Simulation summary

## cuprostibite (dicopper antimonide)
GGA-PBEsol results
mass per unit volume: 8.74 g/cm^3
E_hull (compound itself excluded from the hull): 7 meV/atom
total density of states (TDOS) at EF: 0.29 per eV per atom
measured: density = 8.42 g/cm³ (cuprostibite, calculated from cell, natural mineral, X-ray)

## A15 V3Ge (Pm-3n, cubic)
r²SCAN results
mass per unit volume: 7.05 g/cm^3
E_hull (compound itself excluded from the hull): -71 meV/atom
cohesive energy (E_coh): 4.86 eV atom⁻¹
total density of states (TDOS) at EF: 1.31 per eV per atom

## Sc2SiO5 (scandium oxyorthosilicate) (P-1, triclinic)
r²SCAN results
mass per unit volume: 3.54 g/cm^3
E_hull (compound itself excluded from the hull): 23 meV/atom
cohesive energy (E_coh): 6.91 eV atom⁻¹
measured: Sc2SiO5 (C2/c): density = 3.49 g/cm³

## tetragonal praseodymium orthovanadate (I41/amd, tetragonal)
r²SCAN results
mass per unit volume: 4.77 g/cm^3
E_hull (compound itself excluded from the hull): -255 meV/atom
measured: density = 4820 kg/m³, or 4.82 g/cm³